According to HSE06+D3, an atomically thin sheet of LaFI2 (two layers, parallel, I over La) has a calculated lowest direct band-gap energy E_dir of 3.800 eV and an interlayer binding energy Eb of the two sheets of 0.139 J/m2. According to HSE06@PBE, an atomically thin sheet of ordered AgBr0.5I0.5 (two layers, parallel, I over a hollow) has a calculated lowest direct band-gap energy E_dir of 2.273 eV.